DD-r2SCAN run on cubic Y2O3 (Ia-3), pair made of Si at the Y position and Hf at the Y position, most favourable atomic arrangement for each defect charge (remark: the supercell may bias an open shell's anisotropy; not checked against measurements) finished: lowest principal value of the elastic dipole (positive if it expands the crystal) (charge -1, Fermi level at the valence band top) = -10.4 eV, middle principal value of the elastic dipole (positive if it expands the crystal) (charge -1, Fermi level at the valence band top) = 2.4 eV, highest principal value of the elastic dipole (positive if it expands the crystal) (charge -1, Fermi level at the valence band top) = 4.1 eV
HISS run on 4H-SiC, pair made of P at the C position and As at the Si position, h site of C, k site of Si, net magnetization 0 μB in the +2 charge state and 1 μB in the +1 charge state, +2 charge state in a metastable structure (remark: the same atoms are lower as another defect; one charge is never the lowest (negative U); the pair isn't bound at some charges; such values missed their lab check) finished: relaxation energy (charge +2, from the geometry of charge +1) = 0.83 eV, Huang Rhys factor (charge +2, from the geometry of charge +1) = 21, effective phonon energy (charge +2, along the +2/+1 configuration coordinate) = 36 meV, effective phonon energy (charge +1, along the +2/+1 configuration coordinate) = 31 meV, emission width at 0 K (hole capture at charge +1) = 0.45 eV
HSE06 hybrid DFT run on β-Si3N4 (P6_3/m), Ta at the Si position, Δμi = 0 for all elements, relative to the elemental phases (remark: a hybrid suits this metal reservoir poorly; not checked against measurements) finished: formation energy with Fermi level in mid gap = 2.61 eV, most stable charge with Fermi level in mid gap = 1 e, formation energy with Fermi level at valence band top (charge +1) = -0.27 eV, formation energy with Fermi level at valence band top (charge 0) = 2.81 eV, formation energy with Fermi level at valence band top (charge -1) = 7.11 eV, formation energy with Fermi level at valence band top (charge -3) = 16.85 eV
HSE06 hybrid DFT run on an O vacancy in amorphous In-Zn oxide (In:Zn = 5:1), mean over 8 sites with 4 In around the O site, Fermi level at the conduction band minimum, against ½O2 (remark: a learned potential made the glass; not checked against measurements) finished: formation energy (charge +2) = 1.55 eV
r2SCAN on HSE06 geometries run on hafnon (HfSiO4), Si monovacancy, charge +2, spin 2, about Cs symmetry, nucleus: O with 1 Si at 1.63 Å and 2 Hf at 2.13 to 2.32 Å, 2.2 Å from the atom with the most spin (remark: a lower, rearranged state exists; the state is in doubt; in a test radical the isotropic part was over 25% off the all-electron value) finished: isotropic ¹⁷O hyperfine coupling a = -21.6 MHz, axial ¹⁷O hyperfine coupling b (A∥ = a + 2b) = -4.81 MHz
r2SCAN+rVV10//rev-vdW-DF2 run on CHCHCCC* dissociation into C2H2* and CCC* on the Co/Si-terminated CoSi2(110) surface (remark: not checked against measurements) finished: reaction energy (each species adsorbed separately) = 1.05 eV
HSE06 hybrid DFT run on 2H-MoS2 (P63/mmc), N on S's site next to a vacancy of S, 2H polytype, at the measured lattice, charge -1, C3v symmetry finished: mean distance from N to 3 Mo neighbours (for the defect's N) = 1.936 Å
HSE06 on r2SCAN+rVV10 geometries run on tetragonal (P42/nmc) Hf0.5Zr0.5O2 with Sr on 6.25% of the cation sites and W on 6.25% of the cation sites, stress-free, one quasi-random Hf14Zr14Sr2W2O64 cell (remark: not checked against measurements; the tetragonal cell is distorted, and is tetragonal only on average) finished: highest filled level relative to the polar Pca21 phase's (aligned at the anions) = -0.06 eV, lowest empty level relative to the polar Pca21 phase's (aligned at the anions) = 0.21 eV
optB88-vdW//rev-vdW-DF2 run on the reaction Al(C2H5)3* → Al(C2H5)2* + C2H5* on Al-terminated Al3Ta(110) precovered with 7.2 Cl per nm², 1.4 nm² cell (remark: the same calculation in rev-vdW-DF2 missed its lab check on clean surfaces' barriers; the barrier may be far too high, as the path may not begin at the reactant's lowest pose; the surface itself rearranges; counts from the reactant's rearranged layer; the top may be too high, as its layer is in a higher form than the reactant's; may include a further rebuilding of the surface; it binds differently on the clean surface; the clean surface's value is doubtful) finished: energy of the transition state less that on the clean surface, both relative to the gas = 0.92 eV
r2SCAN meta-GGA run on TiN(111)/o-Hf0.5Zr0.5O2/TiN(111) capacitor, Zr atom (bonded to 7 O at 2.02 to 2.41 Å; 4.0 Å from the defect's centre; 2.7 Å into the orthorhombic Hf0.5Zr0.5O2 from the electrode's outer plane that the polarization points towards) at Cl on O's site (1.6 Å into the orthorhombic Hf0.5Zr0.5O2 from the electrode's outer plane that the polarization points towards) in a stack (remark: one small model of the interface; includes a wider rearrangement of the stack; atoms move off their sites; the stack's own moments are left out) finished: Bader charge of Zr (ground state) = 2.60 e, gain of electrons on the atom with a core hole (in the bands within about 1 eV of the Fermi level) = 1.10
HSE06 on r2SCAN geometries run on a-Ga-Zn-O (cation ratio Ga:Zn = 5:1), H atom (of a hydroxyl; nearest O at 1.007 and 1.55 Å; its O has Ga at 1.86 Å (which has 4 O), Ga at 2.04 Å (5 O)) at interstitial H (charge +1; as a hydroxyl; nearest metals Ga at 2.3 Å, Ga at 2.5 Å, Zn at 2.6 Å, Ga at 2.6 Å and Zn at 3.1 Å) (remark: such values missed their lab check, which had only other elements; a learned potential made the glass) finished: quadrupole coupling C_Q of ²H = 0.170 MHz, field-gradient asymmetry η = 0.10
harmonic transition-state theory on optB88-vdW//rev-vdW-DF2 run on the reaction Ir(MeCp)(cod)* → Ir(cyclo[CCH2CH2CHCHCH2CH2CH])(MeCp)* + H* on Ir(211) precovered with 7.7 O per nm², 1.82 nm² cell, cod: 1,5-cyclooctadiene (remark: the same calculation in rev-vdW-DF2 missed its lab check on clean surfaces' barriers; an adsorbed state may be short-lived; may be too fast, as any rise to the separated fragments isn't counted) finished: log10 of the forward rate constant in s⁻¹ (200 °C) = -15.3, log10 of the forward rate constant in s⁻¹ (300 °C) = -11.0, log10 of the forward rate constant in s⁻¹ (400 °C) = -8.0
rev-vdW-DF2 run on the reaction HCOOH* → CHOH* + O* on Mo(110) precovered with 7.1 CO per nm², 1.12 nm² cell (remark: this method missed its lab check on clean surfaces' barriers; the barrier may be far too high, as the top wasn't joined to the reactant; no saddle, as the path falls straight to the products) finished: energy of the proposed path's top above the adsorbed reactant = 0.31 eV, energy of the proposed path's top above the separately adsorbed products = 1.32 eV
harmonic transition-state theory on optB88-vdW//rev-vdW-DF2 run on reaction Pt(Cp)* + H* → Pt* + CpH* on Pt(111) (remark: the same calculation in rev-vdW-DF2 missed its lab check on barriers; the saddle is only one stage's, and another may be higher; DFT didn't follow the whole path) finished: log10 of the forward rate constant in s⁻¹ (200 °C, per site at unit coverages) = 2.1, log10 of the forward rate constant in s⁻¹ (300 °C, per site at unit coverages) = 4.0, log10 of the forward rate constant in s⁻¹ (400 °C, per site at unit coverages) = 5.3, log10 of the backward rate constant in s⁻¹ (300 °C, per site at unit coverages) = 8.5
r2SCAN meta-GGA run on PdSi (Pnma) (remark: not checked against measurements) finished: bulk ballistic conductance per area at 300 K (along [010]) = 0.491 ×10¹⁵ S/m²
ωB97M-V/SMD//B3LYP-D4 with no outer waters run on aqueous [CoI2(H2O)4], octahedral, quartet finished: HOMO energy = -8.554 eV, LUMO energy (may be a diffuse state) = 0.493 eV, continuum solvation energy = -131.8 kJ/mol, dipole moment = 5.18 D
HSE06 hybrid DFT run on interstitial N near the interface of amorphous HfO2 on amorphous In3GaZn2O8, 0.6 Å into the amorphous In3GaZn2O8 from interface 2, bonded to 2 O at charge +3, bonded to 2 Hf + 1 In + 1 O at charge -1 (remark: one site in one model; the glass itself may hold the carrier; includes a wider rearrangement of the stack; not converged with the cell's size; this method missed its lab check; includes rebonding) finished: vertical level above valence band of amorphous In3GaZn2O8 (charge +3 to +2) = 3.21 eV, relaxation energy after the vertical transition (charge +3 to +2) = 1.78 eV, mass-weighted displacement ΔQ between the charge states (+3/+2) = 36.9 amu^½ Å
PBEsol ΔSCF on r2SCAN+rVV10 geometries run on bare (110) face of GaAs, N atom (bonded to 3 H, and to Ga of the surface) of intact adsorbed NH3, adsorbate coverage of 0.74 per nm² (remark: its lab check passed, but had no case like this) finished: core-level N 1s binding energy (from the vacuum level of the adsorbate-free surface, calibrated to one measured line) = 405.26 eV
rev-vdW-DF2 run on RhCp(CO)2 adsorbed on Rh(211) precovered with 1.7 (Cp) per nm², 1.78 nm² cell (remark: the layer rearranges into a higher form than its reference, and a lower one may exist; an adsorbate's ring lies on the surface, and has nearly left its metal; the search may have missed a lower arrangement of the layer) finished: shortest bond from adsorbate Rh to surface Rh = 2.62 Å, shortest bond from adsorbate C to surface Rh = 1.99 Å, longest Rh-C bond length within the adsorbate = 2.38 Å, Rh-H bond length within the adsorbate = 1.90 Å, C-H bond length within the adsorbate = 1.15 Å, longest C-C bond length within the adsorbate = 1.49 Å
r2SCAN+rVV10 run on shorted parallel-plate capacitor made of (0001)-oriented WZ AlN and (101)-oriented, oxygen-terminated IrO2 electrodes, 8 cation planes thick, rutile IrO2 strained to fit the film, single domain, polarized from bottom to top, with one N vacancy in the outermost layer at the top interface, one per 50 Å², neutral cell, planes counted from the interface that the polarization points away from (remark: not checked against measurements; an electrode reconstructed) finished: defect-induced band shift relative to the Fermi level in cation plane 7 = 0.05 eV, defect-induced band shift relative to the Fermi level in cation plane 8 = -0.09 eV
HISS run on O vacancy with added N near the amorphous SiO2/amorphous InGaZnO4 interface (model 2), a-SiO2 side of interface 2, d = 0.5 Å (remark: one site in one model; includes a wider rearrangement of the stack; not checked against measurements) finished: binding energy (positive if bound) relative to a free N atom (charge +2 before and after) = 3.62 eV
HSE06+D3(BJ)//r2SCAN+rVV10 run on single Sn adatom on α-cristobalite SiO2(101) with 2.4 OSiMe3 and 2.4 OH per nm², unreacted on the surface (remark: the same calculation in r2SCAN+rVV10 missed its lab check; an atom lies within the surface) finished: binding energy against the free atom (positive if bound) = 0.80 eV
rev-vdW-DF2 run on H-terminated Ge(100)-(2×1) (one H per dimer atom), band of the symmetric C-H stretch of CH3 bonded to C (one mode per cell) at the reacting site after the step Ge-H* + Hf(NEtMe)4 → Ge-NEtMe* + HfH(NEtMe)3, cell covering 1.3 square nanometres (remark: the product may have lower forms) finished: harmonic wavenumber = 2940 cm-1
HSE06 ΔSCF on r2SCAN+rVV10 geometries run on (-111)-oriented monoclinic ZrO2 after surface hydroxylation (4.5 × 10¹⁴ OH/cm² in bridging sites), C atom (bonded to 3 H and C; one of 3 alike) of intact adsorbed (3-aminopropyl)triethoxysilane, adsorbate coverage of 0.75 per nm² (remark: its lab check passed, but had no case like this; a bond of the surface opens) finished: core-level C 1s binding energy (from the vacuum level of the adsorbate-free surface, calibrated to one measured line) = 290.03 eV